{"formula": "LaCdPO", "sg": "P4/nmm", "case": "temperature: 300", "xc": "Boltzmann equation in PET-MAD (on a structure that the potential relaxed and DFT didn't)", "Λ50 at room temperature (phonon BTE, MLIP) [nm]": 24.4}
{"formula": "CuRhO2", "sg": "R-3m", "case": "temperature: 300", "xc": "Boltzmann equation in PET-MAD (on a structure that the potential relaxed and DFT didn't)", "Λ50 at room temperature (phonon BTE, MLIP) [nm]": 61.7}
{"formula": "arsenopyrite iron arsenic sulfide", "case": "temperature: 300, grain: 50", "xc": "Boltzmann equation in PET-MAD (on a structure that the potential relaxed and DFT didn't)", "Λ50 at room temperature (phonon BTE, MLIP) [nm]": 79.6, "mean phonon thermal conductivity κph at room temperature and 50 nm grain size from the Boltzmann transport equation with a machine-learned interatomic potential [W/(m K)]": 11.4}
{"formula": "trigonal Bi3LiNi3Ti2", "sg": "P3m1", "case": "temperature: 300", "xc": "Boltzmann equation in PET-OMat (on a structure that the potential relaxed and DFT didn't)", "Λ50 at room temperature (phonon BTE, MLIP) [nm]": 88.1}